First-principles data

the aqueous cleavage of the Ti-N bond of Ti(OH)3-NHTi(OH)3 (a cluster model of the oxidised surface of a nitride of Ti) by H2O2 (keeping its O-O bond), 3 further explicit waters, etchant at 1 mol/L, a path on which the metal first binds the new group | LC-ωPBE-D3(BJ)/SMD//B3LYP-D4 (remark: this method missed its lab check; the metal has fewer neighbors than in many solids, so may react far more easily than its film; the metal may hold too few waters; ωB97M-V's barriers on metals are below measured ones; forms with a further bridge, which can be much lower, were left out) | ΔG‡(25 °C, largest rise from reactants or any earlier minimum) 35.6 kJ/mol | log10 of the per-bond transition state theory rate in s⁻¹ at 25 °C in 1 M etchant 6.6
aqueous cleavage of the Si-O bond of Si(OH)3-OB(OH)2 (a cluster model of borosilicate glass) by HO2⁻ (keeping its O-O bond), 3 extra explicit H2O, [etchant] = 1 M, associative pathway | PBE0-D3(BJ)/SMD//B3LYP-D4 (remark: this method missed its lab check) | ΔG‡(25 °C, largest rise from reactants or any earlier minimum) 60.1 kJ/mol | log10 of the per-bond transition state theory rate in s⁻¹ at 25 °C in 1 M etchant 2.3
Si(SiH$_3$)F$_2$-H + CH3COOOH + HF reaction in water oxidizing the Si-H bond (silicon cluster model), stepwise oxidation by 1 molar preassociated etchant with 3 added explicit waters | ωB97M-V/SMD//B3LYP-D4 (remark: this method missed its lab check) | ΔG‡(25 °C, largest rise from reactants or any earlier minimum) 77.7 kJ/mol | log10 of the pseudo-first-order Eyring rate constant per bond in s⁻¹ at 25 °C and 1 mol/L preassociated etchant -0.8
the aqueous cleavage of the Si-N bond of SiF3-N(SiH3)2 (a cluster model of silicon nitride) by F⁻, no further explicit waters, etchant at 1 mol/L, associative path | r2SCAN-D4/SMD//B3LYP-D4 (remark: this method missed its lab check; rough, as its top isn't a saddle; with so few waters the barrier may be far off; ωB97M-V's Si-N barriers are far below those from measured etch rates) | ΔG‡(25 °C, largest rise from reactants or any earlier minimum) 154.6 kJ/mol | log10 of the per-bond transition state theory rate in s⁻¹ at 25 °C in 1 M etchant -14.3
aqueous Si–H oxidation of SiH$_2$(OH)-H with HO$_2$⁻ as the oxidizing agent, with 3 extra water molecules treated explicitly, 1 mol L⁻¹ etchant, oxidation via a multistep mechanism | LC-ωPBE-D3(BJ)/SMD//B3LYP-D4 (remark: this method missed its lab check) | ΔG‡(25 °C, largest rise from reactants or any earlier minimum) 82.8 kJ/mol | log10 of the per-bond transition state theory rate in s⁻¹ at 25 °C in 1 M etchant -1.7
the aqueous cleavage of the Hf-O bond of Hf(OH)3-OHf(OH)3 (a cluster model of HfO2) by H3PO4, 4 further explicit waters, etchant at 1 mol/L, a path on which the metal first binds the new group | LC-ωPBE-D3(BJ)/SMD//B3LYP-D4 (remark: this method missed its lab check; the metal has fewer neighbors than in many solids, so may react far more easily than its film; the metal may hold too few waters; ωB97M-V's barriers on metals are below measured ones; forms with a further bridge, which can be much lower, were left out) | ΔG‡(25 °C, largest rise from reactants or any earlier minimum) 52.6 kJ/mol | log10 of the per-bond transition state theory rate in s⁻¹ at 25 °C in 1 M etchant 3.6
the aqueous cleavage of the Si-O bond of SiF3-OSi(OH)3 (a cluster model of SiO2) by H3PO4 with H3O⁺, 3 further explicit waters, etchant at 1 mol/L, its parts already together, an alternative to the lowest path found, associative path | r2SCAN-D4/SMD//B3LYP-D4 (remark: this method missed its lab check) | ΔG‡(25 °C, largest rise from reactants or any earlier minimum) 54.7 kJ/mol
the aqueous cleavage of the Si-H bond of Si(SiH3)3-H (a cluster model of silicon) by HF, 2 further explicit waters, etchant at 1 mol/L, an alternative to the lowest path found, direct path with no adduct | LC-ωPBE-D3(BJ)/SMD//B3LYP-D4 (remark: this method missed its lab check) | ΔG‡(25 °C, largest rise from reactants or any earlier minimum) 140.3 kJ/mol
aqueous-phase scission of the tantalum–oxygen bond in TaO(OH)$_2$-OTaO(OH)$_2$ (a molecular model for Ta$_2$O$_5$) by H$_3$PO$_4$, no additional explicit H2O molecules, 1 mol/L etchant, path in which the incoming group first binds to the metal | ωB97M-V/SMD//B3LYP-D4 (remark: this method missed its lab check; the metal has fewer neighbors than in many solids, so may react far more easily than its film; the metal may hold too few waters; ωB97M-V's barriers on metals are below measured ones; forms with a further bridge, which can be much lower, were left out) | ΔG‡(25 °C, largest rise from reactants or any earlier minimum) 64.8 kJ/mol | log10 of the per-bond transition state theory rate in s⁻¹ at 25 °C in 1 M etchant 1.4
aqueous cleavage of the Si-O bond of Si(OSi(OH)3)2(OH)-OSi(OH)3 (a cluster model of SiO2) by water (helped by H3PO4), with 3 extra explicit water molecules and 1 M etchant, via an associative route other than the lowest route identified | PBE0-D3(BJ)/SMD//B3LYP-D4 (remark: this method missed its lab check) | ΔG‡(25 °C, largest rise from reactants or any earlier minimum) 84.7 kJ/mol
Ge–Ge bond cleavage by water in the Ge cluster model GeH$_2$(GeH$_3$)-GeH$_3$ in the aqueous phase, no extra explicit waters, [etchant] = 1 mol/L, direct path with no adduct formed | ωB97M-V/C-PCM//B3LYP-D4 (remark: this method missed its lab check; ωB97M-V's barriers for Ge and SiGe are far above those from measured etch rates) | ΔG‡(25 °C, largest rise from reactants or any earlier minimum) 201.8 kJ/mol | log10 of the per-bond transition state theory rate in s⁻¹ at 25 °C in pure H2O -22.6
oxidation of the Ge–Si linkage in the SiGe model compound Ge(OH)F$_2$–SiH$_3$ with AcOOH in H2O, +3 explicit H₂O, c(etchant) = 1 mol/L, stepwise oxidation, alternative to the most favorable path found | ωB97M-V/C-PCM//B3LYP-D4 (remark: this method missed its lab check; rough, as a constrained structure stands in for a saddle; ωB97M-V's barriers for Ge and SiGe are far above those from measured etch rates) | ΔG‡(25 °C, largest rise from reactants or any earlier minimum) 64.2 kJ/mol